crystal; symmetry; case; functional; remark; result
bare (-111)-oriented monoclinic ZrO2 surface; -; ordered monolayer of the phosphonic acid C12H24F3O3P (R-PO(OH)2 → RPO3H* + H*, R = 12,12,12-trifluorododecyl, H* on a surface anion); BEEF-vdW on rev-vdW-DF2 geometries; "not checked against measurements; a small difference, which magnifies errors; at one density or more, a proton has passed between the heads, so the equation gives their average form; at one density or more, protons moved, so the layer isn't quite the equation's product"; ΔE_rxn per additional molecule for a coverage change from 2.25 to 4.51 nm⁻² (exothermic if negative) -1.3 eV
bare AlN(10-10); -; "C atom (in C2H5; bonded to 2 H and C, and to Al of the surface) of reacted AlEt3 (split into C4H10Al (on Al and N) and C2H5 (on Al)), coverage 1.08 per nm²"; HSE06 ΔSCF on r²SCAN+rVV10 geometries; "its lab check passed, but had no case like this; other products may be lower"; C 1s core ionization energy (relative to the vacuum level of the surface with no adsorbate, calibrated using one experimental peak) 288.24 eV
interstitial metal atom, Pt, in a-SiN:H with hydrogen concentration of 20 at.%; -; cell average, taking the minimum-energy configuration from each cell; PBEsol on r²SCAN geometries; "not checked against measurements; the glass is a bond-switching model; charge or spin leaves the guest in some cells; the guest binds to a flaw of the glass in some cells; this method may prefer other sites; inside a band"; (4+/3+) transition level above the valence band -0.71 eV
indium zinc oxide (amorphous, 1 In per 3 Zn); -; "O atom (bonded to 1 In and 3 Zn; to 1 In and 4 Zn without the defect; 3.05 Å from the defect) at an O vacancy holding one H (charge +1; as H on metal; the missing O was bonded to 1 In and 3 Zn; nearest metals In at 1.8 Å, Zn at 2.1 Å, Zn at 2.2 Å, Zn at 2.2 Å and In at 3.3 Å)"; LAK on r²SCAN geometries; "such values missed their lab check; a learned potential made the glass"; ¹⁷O quadrupole coupling C_Q (eQV_zz/h) 2.84 MHz
adatom-reconstructed clean Ge(111)-2×2; -; "reaction AsCl3(g) → AsCl2* + Cl* (dissociative adsorption; AsCl2 goes to the Ge rest atom and Cl to the Ge adatom) at an adatom and the nearest rest atom (bare Ge and bare Ge), cell cross-section 1.66 nm² parallel to the surface"; RPBE//r²SCAN+rVV10; not checked against measurements; "ΔE_ads before reaction (negative if bound) 0.12 eV; E(product) − E(separated reactants) -0.85 eV"
ferroelectric orthorhombic HfO2; -; Sr_Hf-H_i associate, charge -1, C1 symmetry, atom: the defect's H, with 1 O, 1 Sr and 1 Hf as neighbours; r2SCAN; the structure may be metastable in r2SCAN; "d(H···O) to the closest acceptor that O–H points towards 2.08 Å; D···A distance (O–H···O, nearest acceptor faced by the bond) 2.93 Å; O-H···O angle to the nearest acceptor that the O-H bond points toward 146 °"
4H-SiC (P63mc) with Pb on 6.25% of the Si sites (3.0×10²¹ cm⁻³); -; periodic array of neutral dopants, site beside 4 C (hexagonal), at the undoped r2SCAN lattice, site symmetry 3m, no spin-orbit coupling; TASK on r²SCAN geometries; "not checked against measurements; another form is close in energy, and other methods may prefer it; the conduction band edge is ill-defined"; "doping-induced shift of the lowest level of the split conduction band edge -0.132 eV; spectral weight of the lowest level of the split conduction band edge 23 %; change in energy on doping of the second-lowest level arising from the conduction band edge splitting 0.116 eV; spectral weight of the second-lowest CBM-derived level 37 %; doping-induced shift of the third-lowest sublevel of the split conduction band edge 0.469 eV; weight of the third-lowest level split from the CBM 22 %"
a-SiCN:H (21 at.% H, Si46N32C26H28); -; reaction Si-H + HCl → Si-Cl + H2 of one molecule with one Si-H bond, at a representative 1.49 Å Si–H bond, with the attacked Si coordinated by 1 H, 1 N and 2 C, and the leaving H by 1 Si; PBE0-D3(BJ) on r²SCAN+rVV10 geometries; "not checked against measurements; the glass is a bond-switching model; other bonds change too; this glass's gap and easiest reactions may be those of defects"; energy of the unreacted molecule adjacent to the bond vs. the isolated molecule and guest-free glass 0.65 eV
ordered Hf0.5Zr0.5O2; Pc; C_O-Sr_Hf associate, polar orthorhombic phase, Hf and Zr in alternate (001) planes, charge +1, spin 1/2, on the O site with 2 Hf and 2 Zr at a mean 2.19 Å, about C1 symmetry, nucleus: Zr with 6 O at 2.03 to 2.31 Å and 1 C at 2.28 Å, 2.28 Å from the atom with the most spin; PBEsol on HSE06 geometries; this charge is never the stable one; "⁹¹Zr quadrupole coupling constant CQ 62.7 MHz; atomic spin population (Voronoi partitioning) 0.097 electrons"
step Si(NH2)3(NHSi(OH)3) + H2O → Si(NH2)4 + Si(OH)4 in aqueous medium; -; 1 M undissociated species in pure water, implicit solvent only; LC-ωPBE-D3(BJ)/SMD//B3LYP-D4; checked against only a few measurements; ΔG_rxn at 25 °C -26.3 kJ/mol
the gas-phase oxidative addition Ir(CH2CHCH2)(CO)3 + SiH2Cl2 → IrH(CH2CHCH2)(SiHCl2)(CO)3; -; -; r²SCAN-D4//ωB97X-D3(BJ); the same calculation in ωB97M-V missed its lab check on transition metals' reaction enthalpies; ΔH_rxn at 298 K -49.2 kJ/mol
gaseous WCl5(NHtBu); -; name: (tert-butylamido)pentachlorotungsten; binary-encounter-Bethe (BEB) theory on G0W0 levels//ωB97X-D3(BJ); not checked against measurements; "total electron ionization cross section at 100 eV 34.9 Å²; total electron ionization cross section at 200 eV 27.2 Å²; total electron ionization cross section at 500 eV 15.7 Å²; total electron ionization cross section at 1000 eV 9.44 Å²"